{"formula": "hydroxylated monoclinic ZrO2(-111), with 4.5 bridging OH per nm²", "case": "F atom (bonded to N; one of 3 alike) of intact adsorbed NF3, coverage 0.75 per nm²", "xc": "PBEsol ΔSCF on r2SCAN+rVV10 geometries", "remark": "not checked against measurements; at best metastable, as a reacted form is lower; less sure, as electrons probably drifted into a level that the hole pulls down", "core-level F 1s binding-energy shift (relative to F bonded to N in gaseous NF3) [eV]": -1.55}
{"formula": "clean monoclinic HfO2(-111) slab", "case": "F atom (bonded to Cl, and to Hf of the surface; F-Cl 1.93 Å, F-surface Hf 2.20 Å) of intact adsorbed ClF3, 0.76 nm⁻² coverage", "xc": "PBEsol ΔSCF on r2SCAN+rVV10 geometries", "remark": "not checked against measurements; at best metastable, as a reacted form is lower; less sure, as electrons probably drifted into a level that the hole pulls down", "core-level F 1s binding-energy shift (relative to F bonded to Cl in gaseous ClF3, 1.71 Å from its heavy neighbour) [eV]": -2.45}
{"formula": "wurtzite (B4) ZnO with a bare (10-10) surface", "case": "F atom (bonded to 2 Zn of the surface) of reacted HF (split into F (on Zn) and H (on O)), 0.75 nm⁻² coverage", "xc": "HSE06 ΔSCF on r2SCAN+rVV10 geometries", "remark": "not checked against measurements; other products may be lower", "core-level F 1s binding-energy shift (relative to F bonded to H in gaseous HF) [eV]": -5.54}